Computed values

metallic silver (space group Fm-3m) by PBEsol (remark: doubtful) -> bulk modulus 120 GPa [experiment: bulk modulus 103.6 GPa (fcc, 298 K)]
CoCuAl₂ (space group P4/mmm) by PET-OMat-S (machine-learned potential) -> bulk modulus 140 GPa